amorphous InGaZnO4 of low density (4.75 g/cm³), O atom (of those within 4 Å) whose 1s level changes most at an O vacancy (charge 0)
functional: r²SCAN with a full core hole
remark: such values missed their lab check; a learned potential made the glass; some sites aren't minima in HSE06; some sites include a lasting rearrangement of the glass
shift of the onset of the O K-edge absorption (relative to the same atom without the defect, mean over the 5 sites where it's bonded to 2 In and 1 Ga): -0.35 eV
shift of the onset of the O K-edge absorption (relative to the same atom without the defect, mean over the 5 sites where it's bonded to 2 In and 1 Zn): -0.39 eV
shift of the onset of the O K-edge absorption (relative to the same atom without the defect, mean over the 6 sites where it's bonded to 1 In, 1 Ga and 1 Zn): -0.56 eV
shift of the centroid of the O K-edge absorption (relative to the same atom without the defect, mean over 32 sites): -0.01 eV
shift of the centroid of the O K-edge absorption (relative to the same atom without the defect, lowest of 32 sites): -0.36 eV
shift of the centroid of the O K-edge absorption (relative to the same atom without the defect, highest of 32 sites): 0.40 eV

amorphous indium-zinc oxide (1:5 In:Zn), O atom (neighbours Zn at 1.89 Å (which has 3 O), Zn at 1.98 Å (4 O), Zn at 2.13 Å (4 O), Zn at 2.15 Å (4 O); 1.61 Å from the defect) at an O vacancy (charge +2; the missing O was bonded to 4 Zn; nearest metals Zn at 1.9 Å, Zn at 1.9 Å, Zn at 2.1 Å, Zn at 2.3 Å and Zn at 3.4 Å)
functional: LAK with a full core hole on r²SCAN geometries
remark: such values missed their lab check; a learned potential made the glass; includes a lasting rearrangement of the glass
shift of the onset of the O K-edge absorption (relative to the same atom without the defect): 0.15 eV
shift of the centroid of the O K-edge absorption (relative to the same atom without the defect): -0.26 eV

amorphous indium-gallium oxide (1:1 In:Ga), O atom (neighbours Ga at 1.86 Å (which has 4 O), In at 2.12 Å (5 O), In at 2.14 Å (5 O); 2.19 Å from the defect) at an O vacancy (charge +2; the missing O was bonded to 1 In and 2 Ga; nearest metals Ga at 1.8 Å, Ga at 2.3 Å, In at 2.5 Å, In at 3.1 Å and In at 3.4 Å)
functional: r²SCAN with a full core hole
remark: such values missed their lab check; a learned potential made the glass
shift of the onset of the O K-edge absorption (relative to the same atom without the defect): 0.55 eV
shift of the centroid of the O K-edge absorption (relative to the same atom without the defect): 0.04 eV

amorphous indium-gallium oxide (3:1 In:Ga), O atom (neighbours Ga at 1.86 Å (which has 4 O), In at 2.05 Å (4 O), In at 2.37 Å (6 O); 2.42 Å from the defect) at an O vacancy (charge 0; the missing O was bonded to 2 In and 1 Ga; nearest metals In at 1.6 Å, Ga at 1.6 Å, In at 2.3 Å, In at 3.2 Å and Ga at 3.5 Å)
functional: r²SCAN with a full core hole
remark: such values missed their lab check; a learned potential made the glass
shift of the onset of the O K-edge absorption (relative to the same atom without the defect): -0.62 eV
shift of the centroid of the O K-edge absorption (relative to the same atom without the defect): -0.04 eV

amorphous gallium-zinc oxide (5:1 Ga:Zn), O atom (of those within 4 Å) whose 1s level changes most at an O vacancy (charge 0)
functional: LAK with a full core hole on r²SCAN geometries
remark: such values missed their lab check; a learned potential made the glass; some sites include a lasting rearrangement of the glass
shift of the onset of the O K-edge absorption (relative to the same atom without the defect, highest of 32 sites): 0.27 eV
scatter (1σ) of the shift of the onset of the O K-edge absorption (over 32 sites): 0.38 eV
shift of the onset of the O K-edge absorption (relative to the same atom without the defect, mean over the 3 sites where it's bonded to 2 Ga): -1.11 eV
shift of the onset of the O K-edge absorption (relative to the same atom without the defect, mean over the 14 sites where it's bonded to 2 Ga and 1 Zn): -0.38 eV
shift of the onset of the O K-edge absorption (relative to the same atom without the defect, mean over the 7 sites where it's bonded to 3 Ga): -0.32 eV
shift of the onset of the O K-edge absorption (relative to the same atom without the defect, mean over the 3 sites where it's bonded to 3 Ga and 1 Zn): -0.20 eV

amorphous indium-zinc oxide (2:1 In:Zn), O atom (neighbours In at 2.17 Å (which has 6 O), In at 2.20 Å (3 O), In at 2.23 Å (6 O), In at 2.34 Å (6 O); 3.5 Å from the defect) at an O vacancy (charge 0; the missing O was bonded to 3 In; nearest metals In at 1.7 Å, In at 1.8 Å, In at 2.8 Å, In at 3.3 Å and In at 3.7 Å)
functional: r²SCAN with a full core hole
remark: such values missed their lab check; a learned potential made the glass
shift of the onset of the O K-edge absorption (relative to the same atom without the defect): -0.47 eV
shift of the centroid of the O K-edge absorption (relative to the same atom without the defect): -0.22 eV

amorphous indium-zinc oxide (5:1 In:Zn), O atom (neighbours In at 2.07 Å (which has 5 O), In at 2.07 Å (6 O), In at 2.26 Å (6 O), In at 2.48 Å (6 O); 2.74 Å from the defect) at an O vacancy (charge +2; the missing O was bonded to 1 In and 2 Zn; nearest metals In at 2.2 Å, Zn at 2.3 Å, Zn at 2.5 Å, In at 3.2 Å and In at 3.7 Å)
functional: r²SCAN with half a core hole
remark: such values missed their lab check; a learned potential made the glass
shift of the onset of the O K-edge absorption (relative to the same atom without the defect): -0.74 eV
shift of the centroid of the O K-edge absorption (relative to the same atom without the defect): -0.19 eV

amorphous In-Ga oxide (In:Ga = 1:2), O atom (neighbours Ga at 1.81 Å (which has 4 O), In at 2.10 Å (6 O), In at 2.11 Å (6 O); 3.83 Å from the defect) at an O vacancy (charge +2; the missing O was bonded to 1 In and 2 Ga; nearest metals Ga at 1.8 Å, Ga at 2.2 Å, In at 2.7 Å, Ga at 3.5 Å and Ga at 3.5 Å)
functional: r²SCAN with a full core hole
remark: such values missed their lab check; a learned potential made the glass; includes a lasting rearrangement of the glass
shift of the onset of the O K-edge absorption (relative to the same atom without the defect): -0.35 eV
shift of the centroid of the O K-edge absorption (relative to the same atom without the defect): -0.26 eV

amorphous In-Ga-Zn oxide (In:Ga:Zn = 3:2:1), O atom (neighbours Ga at 1.79 Å (which has 4 O), Zn at 1.99 Å (5 O), In at 2.17 Å (6 O); 3.92 Å from the defect) at an O vacancy (charge 0; the missing O was bonded to 2 In, 1 Ga and 1 Zn; nearest metals In at 1.7 Å, Ga at 1.8 Å, Zn at 2.2 Å, In at 2.4 Å and In at 3.4 Å)
functional: r²SCAN with half a core hole
remark: such values missed their lab check; a learned potential made the glass
shift of the onset of the O K-edge absorption (relative to the same atom without the defect): -0.41 eV
shift of the centroid of the O K-edge absorption (relative to the same atom without the defect): 0.10 eV

amorphous In-Zn oxide (In:Zn = 1:3), O atom (of a hydroxyl; neighbours Zn at 2.04 Å (which has 4 O), Zn at 2.05 Å (4 O), In at 2.21 Å (6 O); H at 1.005 Å; 1.01 Å from the defect) at interstitial H (charge +1; as a hydroxyl; nearest metals Zn at 2.3 Å, Zn at 2.4 Å, In at 2.7 Å, Zn at 2.9 Å and Zn at 3.2 Å)
functional: LAK with a full core hole on r²SCAN geometries
remark: such values missed their lab check; a learned potential made the glass; includes a lasting rearrangement of the glass
shift of the onset of the O K-edge absorption (relative to the same atom without the defect): 1.72 eV
shift of the centroid of the O K-edge absorption (relative to the same atom without the defect): 1.32 eV

amorphous multicomponent oxide with In, Ga and Zn cations in a mole ratio of 2:1:2, O atom (of a hydroxyl; neighbours Zn at 2.07 Å (which has 4 O), In at 2.13 Å (6 O), In at 2.19 Å (5 O); H at 0.998 Å; 1.0 Å from the defect) at interstitial H (charge +1; as a hydroxyl; nearest metals Zn at 2.4 Å, Zn at 2.4 Å, In at 2.5 Å, In at 2.6 Å and Ga at 2.7 Å)
functional: r²SCAN with half a core hole
remark: such values missed their lab check; a learned potential made the glass
shift of the onset of the O K-edge absorption (relative to the same atom without the defect): 2.30 eV
shift of the centroid of the O K-edge absorption (relative to the same atom without the defect): 1.84 eV

amorphous indium-gallium oxide (2:1 In:Ga), O atom (neighbours Ga at 1.88 Å (which has 5 O), In at 2.03 Å (4 O), In at 2.28 Å (6 O), In at 2.31 Å (6 O); 3.87 Å from the defect) at an O vacancy (charge +2; the missing O was bonded to 2 In and 1 Ga; nearest metals Ga at 2.0 Å, In at 2.0 Å, In at 2.5 Å, In at 3.4 Å and In at 3.4 Å)
functional: LAK with a full core hole on r²SCAN geometries
remark: such values missed their lab check; a learned potential made the glass
shift of the onset of the O K-edge absorption (relative to the same atom without the defect): -0.52 eV
shift of the centroid of the O K-edge absorption (relative to the same atom without the defect): -0.14 eV

amorphous gallium-zinc oxide (1:1 Ga:Zn), O atom (neighbours Ga at 1.82 Å (which has 4 O), Ga at 1.94 Å (3 O), Ga at 1.96 Å (5 O); 2.8 Å from the defect) at an O vacancy (charge 0; the missing O was bonded to 3 Ga; nearest metals Ga at 1.5 Å, Ga at 1.7 Å, Ga at 2.7 Å, Zn at 3.1 Å and Zn at 3.2 Å)
functional: r²SCAN with a full core hole
remark: such values missed their lab check; a learned potential made the glass
shift of the onset of the O K-edge absorption (relative to the same atom without the defect): -0.54 eV
shift of the centroid of the O K-edge absorption (relative to the same atom without the defect): -0.07 eV